Computed values

alpha-Al2O3 [R-3c], Cu on Al's site, charge +1, spin 1/2, about C1 symmetry by DFT-HSE06 → total spin population on the Al atoms 0.00 electrons, total spin population on the Cu atoms 0.50 electrons, total spin population on the O atoms 0.50 electrons